Compound; Space group; System; Functional; Remark; Result
α-cristobalite SiO₂(101) surface with 4.9 single silanol groups per nm²; -; "band of the Si-O stretch of OH bonded to Si (mixed with the bend of OH bonded to Si; motion of the slab's own bonds; 5 modes per cell) at the reacting site before the step O-H* + RuCp2 → O-Ru(C5H5)* + CpH, 1.6 nm² cell"; PBEsol; such values missed their lab check in r2SCAN+rVV10; intensity-weighted ⟨ν̃_harm⟩ 905 cm^-1
diamond cubic Si; Fd-3m; Tc on Si's site, net spin 2 μB at charge +1 and 1 μB at charge 0; r2SCAN; "one charge would lose its carrier to a band; such barriers missed their lab check, and real ones can be far lower"; "hole capture barrier Eb (classical, CCD, initial charge state q = 0) 0.18 eV; Marcus barrier for valence-band hole capture by the 0 charge state 0.19 eV"
the reaction Si(CH3)3(OCH(CH2N(CH3)2)(CH3))* → Si(CH3)2(OCH(CH2N(CH3)2)(CH3))* + CH3* on Ni(111); -; -; RPBE//rev-vdW-DF2; the reactant is unbound in this method, so this means little; activation energy from the adsorbed reactant 2.24 eV
the aqueous equilibrium [Mn(C2HO4)(H2O)4]⁺ ⇌ [Mn(C2O4)(H2O)4] + H⁺; -; ligand, in any protonation state: oxalate; ωB97M-V/C-PCM//B3LYP-D4 with no outer waters and a literature proton hydration energy; the same calculation in ωB97M-V/SMD missed its lab check; pK_a at 25 °C 0.0
near-interfacial C atom occupying one Si site in a stack of SiO₂ on the polar planes of 4H-SiC; -; 1.3 Å into the amorphous SiO2 from interface 2, the C face, (000-1), of 4H-SiC against SiO2, at a site bonded to 4 O; HSE06; "one site in one model; one charge is only metastable; this method missed its lab check; includes rebonding"; "E_opt(+1 → 0) above EV of 4H-SiC 0.92 eV; ionic relaxation energy in charge state 0 after a vertical transition from charge state +1 1.02 eV; total mass-weighted displacement, +1/0 6.6 amu^½ Å"
Pca2_1 Hf₀.₅Zr₀.₅O₂ (101) slab in vacuum (8 cation layers); -; polar axis c, Hf and Zr in alternate planes, with 1 HCl taken up on each face per 37 Å² cell; r2SCAN+rVV10; "not checked against measurements; it may have no barrier to the lower form; sensitive to the arrangement of H; only metastable; the k-mesh can miss a band edge"; "electron affinity of the P+ face measured from the bulk EC 2.63 eV; Eea relative to the bulk conduction-band edge (negatively polarised face) 4.56 eV"
fivefold site of ScF₃(100); -; ligand transfer F* + HBr → Br* + HF, which hands Br to a top Sc atom (originally bonded to 5 F), 1.62 nm² cell; r2SCAN+rVV10; -; ZPE correction to the reaction energy (separated reactants → separated products) 0.06 eV
amorphous Ga-Zn mixed oxide with a molar Ga-to-Zn ratio of 1:2; -; O atom (bonded to 2 Ga and 1 Zn at 1.82 to 1.95 Å), defect-free, quenched sample 3; r2SCAN with semicore states; "such values missed their lab check; a learned potential made the glass"; C_Q (e²qQ/h) of ¹⁷O 4.85 MHz
amorphous In-Ga mixed oxide with a molar In-to-Ga ratio of 2:1; -; "O atom (of a hydroxyl; neighbours In at 2.19 Å (which has 6 O), In at 2.23 Å (6 O), In at 2.40 Å (5 O); H at 0.980 Å; 0.98 Å from the defect) at interstitial H (charge +1; as a hydroxyl; nearest metals In at 2.6 Å, In at 2.6 Å, In at 2.9 Å, In at 3.2 Å and Ga at 3.4 Å), 1 eV broadening, energy scale calibrated to ZnO's measured peak"; LAK with a full core hole on r2SCAN geometries; "not checked against measurements; a learned potential made the glass"; "maximum cross-section σ_max of the 1st of 2 O K-edge absorption peaks 1.63 Mb; absolute height of the 2nd of 2 peaks in the oxygen K-edge absorption spectrum 0.95 Mb"
Ti₂AlC; P6₃/mmc; substitutional Ir on the C site (Ir_C); optB86b-vdW on r2SCAN geometries; not checked against measurements; solution energy of Ir relative to bulk Ir and diamond 4.98 eV
amorphous In-Ga mixed oxide with a molar In-to-Ga ratio of 1:2; -; "Ga atom (neighbours O at 1.86, 1.92, 2.11 and 2.25 Å; H at 1.53 Å; nearest metal Ga at 2.85 Å; 1.53 Å from the defect) at an O vacancy holding two H (charge 0; as two H on metals; the missing O was bonded to 2 In and 1 Ga; nearest metals Ga at 1.9 Å, Ga at 2.7 Å, In at 2.9 Å, Ga at 3.2 Å and In at 3.3 Å)"; HSE06 on r2SCAN geometries; "such values missed their lab check; a learned potential made the glass"; "gallium-71 quadrupolar coupling C_Q -44.0 MHz; η (EFG) 0.50"
gas-phase protonolysis TS for RuF₅ + (CH₃)₃CNH₂ → Ru((CH₃)₃CNH)F₄ + HF; -; quartet path; ωB97X-D3(BJ); -; "bond-breaking Ru···F distance 2.19 Å; Ru-F Mayer bond order (breaking bond) 0.37; bond-breaking H···N distance 1.71 Å; H-N Mayer bond order (breaking bond) 0.12; Ru-N distance (forming bond) 1.94 Å; MBO of the forming Ru–N bond 0.96"